Within rev-vdW-DF2, Nb in place of one Si atom 3.8 Å below the Co/Si-terminated CoSi2(110) surface (remark: this method missed its lab check on pure metals) is found to have a substitution energy E_sub (Nb on the Si site, elemental solid reference states) of 0.45 eV.
Within LDA on r2SCAN+rVV10 geometries, a free-standing (100) film of 6 cation layers cut from β (C2/m) Ga2O3 (indexed on a 12.2 × 3.0 × 5.8 Å cell, 2×1 cell, with 5 H2O taken up on each face per 35 Å² cell) (remark: not checked against measurements) is found to have an energy above bulk β (C2/m) plus free H2O at 0 K of -308.1 meV per cation.
Al(dmap)Cl adsorbed on Al/Cu-terminated η2-CuAl(001) (axes b < c < a) (dmap: 1-dimethylamino-2-propoxide) was studied in optB88-vdW//rev-vdW-DF2 (remark: the same calculation in rev-vdW-DF2 missed its lab check), where its E_f relative to solid Al and gas-phase CH4, H2O, NH3, HCl and H2 molecules equals -0.34 eV.
the polar Pca2₁ phase of HfO2 with 12.5 cat.% Sc and compensating vacancies on 3.12% of O sites (ε = 0% (biaxial), (001) film, Hf28Sc4O62 SQS supercell, uniform P reversal along the tetragonal-mediated path) was studied in DFT (PBEsol) (remark: the same calculation in r2SCAN+rVV10 missed its lab check; the tetragonal structure is distorted; real films switch at far lower fields), where its intrinsic coercive field from the maximum slope of the switching path, forward equals 15.8 MV/cm and its ideal coercive field from the steepest point of the switching energy profile, backward equals 12.2 MV/cm.